* Ag2SnTe2S [Cmc21], electrons: HSE06 + SOC thermopower S with 1e+18 carriers/cm³ at 300 K -218 uV/K, thermopower S with 1e+19 carriers/cm³ at 300 K -74 uV/K, thermopower S with 1e+20 carriers/cm³ at 300 K -39 uV/K
* LiAl(CN2)2 [Pbcn, No. 60]: r2SCAN meta-GGA average phonon frequency of the Li atoms 289 cm⁻¹, average phonon frequency of the Al atoms 373 cm⁻¹, average phonon frequency of the C atoms 897 cm⁻¹, average phonon frequency of the N atoms 627 cm⁻¹
* Hf2NbC3 [P-3m1, No. 164]: PBEsol + SOC Tc (μ* = 0.10) 3.1 K, Tc (μ* = 0.16) 0.76 K
* Sr5As4 [Cmce, No. 64], hole carriers: r²SCAN + SOC (remark: The undoped crystal's own electrons and holes change the coefficient by 10 μV/K or more up to 10¹⁸ per cm³ at 600 K and up to 10¹⁹ at 900 K, and the second set's often at heavier doping and lower temperature too. Those values hang on the gap, and on giving electrons and holes the same relaxation time. r2SCAN usually makes a gap too narrow. HSE06 gives these bands a gap of 1.03 eV) thermopower S with 1e+18 carriers/cm³ at 600 K 468 uV/K, thermopower S with 1e+19 carriers/cm³ at 600 K 403 uV/K, thermopower S with 1e+20 carriers/cm³ at 600 K 207 uV/K, thermopower S with 1e+21 carriers/cm³ at 600 K 38 uV/K
* AgCuZrTe3 [C2/m, No. 12]: HSE06 + SOC equilibrium electron-hole pair density of the undoped crystal at 300 K 6.4e+14 per cm³, equilibrium electron-hole pair density of the undoped crystal at 600 K 3.5e+17 per cm³, equilibrium electron-hole pair density of the undoped crystal at 900 K 3.9e+18 per cm³
* InAlN2 [Pmc21]: r2SCAN meta-GGA low-frequency dielectric constant 10.1
* Sr3BN3 [P4/mmm, No. 123]: r2SCAN meta-GGA frequency ω of the strongest infrared-active mode 1697 cm⁻¹, absolute infrared intensity of the most intense band 2228 km/mol, total infrared intensity 6749 km/mol, wavenumber of the highest-lying longitudinal polar phonon 1738 cm⁻¹
* rhombohedral Sb2Se3 [R-3m]: r²SCAN+rVV10 E_f -0.27 eV/atom [experimental value: Sb2Se3 (Pnma): formation enthalpy -30.5 kcal/mol (298 K, high-temperature calorimetry)]